monoclinic La₂Ir₂Si₂B (C2/m) by DFT (r2SCAN) -> density of states at the Fermi level with spin-orbit coupling 0.35 per eV per atom, spin-orbit-corrected cohesive energy E_coh 6.14 eV atom⁻¹
tetragonal Pt₂PdSn (P4/mmm) by DFT (r2SCAN) -> density of states at the Fermi level with spin-orbit coupling 0.23 per eV per atom
orthorhombic HfNbN₂ (Pbcm) by DFT (r2SCAN) -> density of states at the Fermi level with spin-orbit coupling 0.29 per eV per atom, spin-orbit-corrected cohesive energy E_coh 7.06 eV atom⁻¹
rhombohedral YScSb₂ (R3̄m) by r2SCAN+rVV10 -> density of states at the Fermi level with spin-orbit coupling 0.13 per eV per atom